Computed values

Q: What does Boltzmann equation in r2SCAN+rVV10 give for InAsSe in P-1 (temperature: 300)?
A: The BTE-calculated mean phonon thermal conductivity κ$_{ph}$ at 300 K using the r²SCAN functional is 2.77 W/(m·K), the r2SCAN BTE phonon thermal conductivity κ$_{ph}$ in the direction of poorest heat conduction at 300 K is 0.82 W/(m·K), the max-to-min anisotropy ratio of the phonon thermal conductivity at 300 K from r²SCAN BTE calculations is 4.67, the average frequency-normalised phonon linewidth at 300 K (Boltzmann transport, r2SCAN) is 1.00 % and the off-diagonal fraction κ$_{OD}$/κ$_{L}$ at 300 K (BTE, r2SCAN) is 4.00 %.

Q: What does Boltzmann equation in r2SCAN give for tetragonal Ga$_{2}$GeS in I$\bar{4}$2d, tetragonal (temperature: 300)?
A: The BTE-calculated mean phonon thermal conductivity κ$_{ph}$ at 300 K using the r²SCAN functional is 9.30 W/(m·K), the r2SCAN BTE phonon thermal conductivity κ$_{ph}$ in the direction of poorest heat conduction at 300 K is 9.30 W/(m·K), the max-to-min anisotropy ratio of the phonon thermal conductivity at 300 K from r²SCAN BTE calculations is 1.00, the average frequency-normalised phonon linewidth at 300 K (Boltzmann transport, r2SCAN) is 1.60 % and the off-diagonal fraction κ$_{OD}$/κ$_{L}$ at 300 K (BTE, r2SCAN) is 2.17 %.

Task: estimate the Boltzmann equation in r2SCAN+rVV10 result for tetragonal AgCuAl$_{2}$S$_{4}$ in I$\bar{4}$, tetragonal (temperature: 300).
Answer: BTE-calculated mean phonon thermal conductivity κ$_{ph}$ at 300 K using the r²SCAN functional 2.08 W/(m·K), vdW-corrected r2SCAN phonon thermal conductivity κ$_{ph}$ in the direction of poorest heat conduction at 300 K 1.89 W/(m·K), r2SCAN+rVV10 anisotropy ratio (max/min) of the lattice thermal conductivity at 300 K 1.15, mean phonon Γ/ω (r2SCAN+vdW, 300 K) 3.1 % and off-diagonal fraction κ$_{OD}$/κ$_{L}$ at 300 K (BTE, r2SCAN) 6.65 %

Q: What does Boltzmann equation in r2SCAN give for triclinic Cu$_{2}$ZnGeTeS$_{3}$ in P1, triclinic (temperature: 300)?
A: The BTE-calculated mean phonon thermal conductivity κ$_{ph}$ at 300 K using the r²SCAN functional is 6.38 W/(m·K), the lowest directional κ$_{L}$ at 300 K (r2SCAN) is 6.03 W/(m·K), the max-to-min anisotropy ratio of the phonon thermal conductivity at 300 K from r²SCAN BTE calculations is 1.10, the average frequency-normalised phonon linewidth at 300 K (Boltzmann transport, r2SCAN) is 2.78 % and the off-diagonal fraction κ$_{OD}$/κ$_{L}$ at 300 K (BTE, r2SCAN) is 1.71 %.

Task: estimate the Boltzmann equation in r2SCAN+rVV10 result for orthorhombic HgZn$_{2}$Se$_{3}$ in Imm2, orthorhombic (temperature: 300).
Answer: BTE-calculated mean phonon thermal conductivity κ$_{ph}$ at 300 K using the r²SCAN functional 2.14 W/(m·K), max-to-min anisotropy ratio of the phonon thermal conductivity at 300 K from r²SCAN BTE calculations 1.62, average frequency-normalised phonon linewidth at 300 K (Boltzmann transport, r2SCAN) 3.51 % and off-diagonal fraction κ$_{OD}$/κ$_{L}$ at 300 K (BTE, r2SCAN) 4.97 %

Task: estimate the Boltzmann equation in r2SCAN result for Cd2SiS4 in I-4 (temperature: 300).
Answer: BTE-calculated mean phonon thermal conductivity κ$_{ph}$ at 300 K using the r²SCAN functional 4.61 W/(m·K), r2SCAN BTE phonon thermal conductivity κ$_{ph}$ in the direction of poorest heat conduction at 300 K 3.67 W/(m·K), max-to-min anisotropy ratio of the phonon thermal conductivity at 300 K from r²SCAN BTE calculations 1.39, average frequency-normalised phonon linewidth at 300 K (Boltzmann transport, r2SCAN) 1.85 % and off-diagonal fraction κ$_{OD}$/κ$_{L}$ at 300 K (BTE, r2SCAN) 1.54 %

Task: estimate the Boltzmann equation in r2SCAN result for Cu2MgSnSe4 in I-42m (temperature: 300).
Answer: BTE-calculated mean phonon thermal conductivity κ$_{ph}$ at 300 K using the r²SCAN functional 4.90 W/(m·K), lowest directional κ$_{L}$ at 300 K (r2SCAN) 4.42 W/(m·K), r2SCAN anisotropy ratio (max/min) of the lattice thermal conductivity κ$_{L}$ at 300 K 1.16, mean relative phonon linewidth at 300 K (r2SCAN) 2.7 % and off-diagonal fraction κ$_{OD}$/κ$_{L}$ at 300 K (BTE, r2SCAN) 2.00 %

Task: estimate the Boltzmann equation in r2SCAN result for orthorhombic Ga$_{5}$As$_{3}$Se$_{3}$ in Pmm2, orthorhombic (temperature: 300).
Answer: BTE-calculated mean phonon thermal conductivity κ$_{ph}$ at 300 K using the r²SCAN functional 10.15 W/(m·K), r2SCAN BTE phonon thermal conductivity κ$_{ph}$ in the direction of poorest heat conduction at 300 K 6.38 W/(m·K), max-to-min anisotropy ratio of the phonon thermal conductivity at 300 K from r²SCAN BTE calculations 2.36, average frequency-normalised phonon linewidth at 300 K (Boltzmann transport, r2SCAN) 0.72 % and off-diagonal fraction κ$_{OD}$/κ$_{L}$ at 300 K (BTE, r2SCAN) 0.90 %

Experimentally, YAl3(BO3)4 (R32) has a thermal conductivity of 11.591 W/(m K) (single crystal, along c).
Task: estimate the Boltzmann equation in r2SCAN result for YAB (YAl$_{3}$(BO$_{3}$)$_{4}$) in R32, rhombohedral (temperature: 300, grain: 20).
Answer: BTE-calculated mean phonon thermal conductivity κ$_{ph}$ at 300 K using the r²SCAN functional 10.58 W/(m·K), r2SCAN BTE phonon thermal conductivity κ$_{ph}$ in the direction of poorest heat conduction at 300 K 10.26 W/(m·K), max-to-min anisotropy ratio of the phonon thermal conductivity at 300 K from r²SCAN BTE calculations 1.10, average frequency-normalised phonon linewidth at 300 K (Boltzmann transport, r2SCAN) 1.01 %, off-diagonal fraction κ$_{OD}$/κ$_{L}$ at 300 K (BTE, r2SCAN) 5.66 % and direction-averaged κ$_{L}$ (r2SCAN, 300 K, 20 nm grains) 5.09 W/(m·K)

In the lab, Al2SiO5 (Pnnm) shows a thermal conductivity of 11 W/(m K) (andalusite, single crystal, 273 K, crystal orientation unknown).
Q: What does Boltzmann equation in r2SCAN give for andalusite (Al$_{2}$SiO$_{5}$) (temperature: 300)?
A: The BTE-calculated mean phonon thermal conductivity κ$_{ph}$ at 300 K using the r²SCAN functional is 11.72 W/(m·K), the lowest directional κ$_{L}$ at 300 K (r2SCAN) is 7.91 W/(m·K), the r2SCAN anisotropy ratio (max/min) of the lattice thermal conductivity κ$_{L}$ at 300 K is 1.8, the mean relative phonon linewidth at 300 K (r2SCAN) is 1.7 % and the off-diagonal fraction κ$_{OD}$/κ$_{L}$ at 300 K (BTE, r2SCAN) is 6.89 %.

Task: estimate the Boltzmann equation in r2SCAN result for tetragonal Ag$_{2}$CdSiTe$_{4}$ in I$\bar{4}$, tetragonal (temperature: 300).
Answer: BTE-calculated mean phonon thermal conductivity κ$_{ph}$ at 300 K using the r²SCAN functional 1.02 W/(m·K), lowest directional κ$_{L}$ at 300 K (r2SCAN) 1.01 W/(m·K), r2SCAN anisotropy ratio (max/min) of the lattice thermal conductivity κ$_{L}$ at 300 K 1.01, mean relative phonon linewidth at 300 K (r2SCAN) 4.9 % and off-diagonal fraction κ$_{OD}$/κ$_{L}$ at 300 K (BTE, r2SCAN) 8.96 %

Task: estimate the Boltzmann equation in r2SCAN result for ZnBeS2 in I-42d (temperature: 300, grain: 250).
Answer: BTE-calculated mean phonon thermal conductivity κ$_{ph}$ at 300 K using the r²SCAN functional 21.14 W/(m·K), r2SCAN BTE phonon thermal conductivity κ$_{ph}$ in the direction of poorest heat conduction at 300 K 21.01 W/(m·K), max-to-min anisotropy ratio of the phonon thermal conductivity at 300 K from r²SCAN BTE calculations 1.01, average frequency-normalised phonon linewidth at 300 K (Boltzmann transport, r2SCAN) 0.60 %, off-diagonal fraction κ$_{OD}$/κ$_{L}$ at 300 K (BTE, r2SCAN) 1.00 % and average lattice thermal conductivity at 300 K for a grain size of 250 nm (BTE, r2SCAN) 9.75 W/(m·K)